First-principles data

Within DFT-r2SCAN, the Mg-Pd-Pt compound Mg$_{5}$Pd$_{4}$Pt (#123) (applied [100]–[001] shear of +1.12%) is found to have a mean distance to the nearest neighbour of 2.715 Å, a shortest distance from Pd to its first shell of neighbours of 2.714 Å and a longest distance from Pd to its first shell of neighbours of 3.374 Å. Within PET-OMat-S+D3(BJ) (machine-learned potential), NaBaZnSb (F-43m) is found to have a volume of 30 Å³ per atom. the Co-Cu-Al compound Co$_{2}$CuAl (#123) was studied in MACE-MPA-0 (machine-learned potential), where its formation energy equals -0.2 eV per atom. Within DFT-PBEsol, LuFeGe$_{2}$ (lutetium iron germanide) (#63) is found to have a volume of 17 Å³ per atom. Within HSE12s, InSb (indium antimonide) (#12) is found to have a calculated band gap of 0.0 eV. In the lab, InSb (F-43m) shows a band gap of 0.17 eV (298 K, direct). Within DFT-r2SCAN, TaVSi$_{2}$As$_{2}$ (#99) ((110)-plane biaxial strain: +2.4%) is found to have a density of states within about 0.2 eV of the Fermi level of 0.234 states/eV per atom, an energy relative to the unstrained cell of 20.05 meV/atom and a mean in-plane stress, positive in tension of 8.319 GPa. Within PET-OMat-S (machine-learned potential), UMn2Sn2 (I4/mmm) (remark: not the ground state; doubtful: it relaxed to a cell whose proportions differ from the given one's by over 8%) is found to have a lowest optical phonon at the zone centre (negative if imaginary) of 46.08 cm⁻¹. Within DFT (LDA), PbHgZnSe$_{3}$ (lead mercury zinc selenide) (#156) (remark: doubtful: it includes the strain energy of another functional's geometry) is found to have a formation energy of -0.3 eV per atom. SbGa3Se4Te2 (Cm) (-0.8% uniaxial strain along [100]) was studied in DFT-HSE06, where its calculated smallest direct gap equals 1.802 eV. In2SeS (P-3m1) was studied in r2SCAN+D3(BJ), where its electron effective mass equals 0.15 electron masses. Ba$_{4}$CuAuSb$_{2}$ (barium copper gold antimonide) (#123) was studied in BEEF-vdW, where its hole mass (harmonic mean over directions) equals 0.185 m_e. Within MACE-MPA-0 (machine-learned potential), the Fe-Ag-Mg compound Fe$_{2}$AgMg$_{3}$ (#123) is found to have a lowest optical phonon at the zone centre (negative if imaginary) of 68.20 cm⁻¹.